1. H interstitial in an amorphous Ga-Zn mixed oxide (Ga:Zn = 1:2 by moles of metal), 156-atom sample no. 7, Fermi level at the conduction band minimum, against ½H2: r2SCAN (remark: a learned potential made the glass; not checked against measurements; includes a lasting rearrangement of the glass) defect formation energy at the lowest-energy site (q = -1, OH beside two trapped electrons) 0.25 eV
2. H_i in a-In-Ga-Zn-O (In:Ga:Zn = 4:2:3), 168-atom sample no. 6, Fermi level at the conduction band minimum, against ½H2: DD-PBE0 (remark: a learned potential made the glass; not checked against measurements) E$_{form}$ (q = +1, most stable site) -0.75 eV, formation energy E$_{f}$ at the most favorable site for charge -1, with the -1 state restricted to the hydride 0.33 eV
3. oxygen vacancy in amorphous indium–gallium oxide (In:Ga atomic ratio 3:1), mean over samples, Fermi level at the conduction band minimum, against ½O2: HSE06 (remark: a learned potential made the glass; not checked against measurements) E$_{form}$ (q = +2, most stable site) 1.28 eV, E$_{form}$ (q = 0, most stable site) 2.29 eV
4. interstitial H in amorphous In-Sn-Zn oxide (In:Sn:Zn = 3:1:2), 145-atom sample no. 1, Fermi level at the conduction band minimum, against ½H2: r2SCAN (remark: a learned potential made the glass; not checked against measurements) E$_{form}$ (q = +1, most stable site) -1.50 eV, formation energy E$_{f}$ at the most favorable site for charge -1, with the -1 state restricted to the hydride 1.27 eV